According to r²SCAN, 3C-SiC:OV⁰ at ε = (+1.5, +1.5, 0)% has a Stark dipole (z component) of -1.66 D.